At the DFT (PBEsol) level, spinel ZnMn2O4 (remark: not the ground state) shows a highest spin moment of any atom of 3.617 μB. According to HSE06 hybrid DFT, Gd2O2Te (I4/mmm) has a highest spin moment of any atom of 6.849 μB. At the DFT (PBE) level, ordered MnSe0.5Te0.5 (#187) (under biaxial strain of +2.4% in the (0001) plane, other dimensions fixed) shows a highest spin moment of any atom of 3.963 μB, a strain energy of 7.145 meV/atom and an average in-plane stress (tensile positive) of 2.635 GPa. At the PBE+U level, V4O3F9 (#5) shows a highest spin moment of any atom of 1.520 μB.